Simulation summary

crystal; space group; functional; result
Ti5MnRh4; P4/mmm; DFT (r2SCAN); net magnetization 0.00 Bohr magnetons per atom
Cs3AtCl2; No. 164; r2SCAN+rVV10 shifted to the HSE06 gap; "ordinary-ray index of refraction at a wavelength of 589 nm 1.70; refractive index along the c axis at 589 nm 1.72"
Pd12MnZr3; No. 123; DFT (r2SCAN); "zirconium 4d density of states at the Fermi energy per eV per zirconium atom 0.24; manganese 3d density of states at the Fermi energy per eV per manganese atom 0.14; palladium 4d density of states at the Fermi energy per eV per palladium atom 0.075"
PbRbCsF6; No. 149; DFT (r2SCAN); VB1–VB2 splitting 0.00 eV